First-principles data

Q: What does r2SCAN+rVV10 give for the (010) surface of Ge1 O32 Ti12 W2 [Fmmm] (remark: from the mean of two faces 0.3 eV apart; about 0.6 eV less on a face of like energy)?
A: The electron affinity at the semilocal level is 5.33 eV and the IE (semilocal DFT) is 7.65 eV.